{"compound": "VNiPd", "space_group": "P4/nmm", "method": "WC", "density of states within about 0.2 eV of the Fermi level [states/eV per atom]": 1.028, "spin polarisation near the Fermi level [%]": 26.86, "largest spin moment on one atom [μB]": 0.704}
{"compound": "Si₂GeN₄", "space_group": "P2₁/m", "system": "sheared by +2.4% between the [100] and [010] axes", "method": "GFN1-xTB (tight binding)", "hole mass (harmonic mean over directions) [m_e]": 2.077, "energy relative to the unstrained cell [meV/atom]": 1.243, "shear stress [GPa]": 1.401}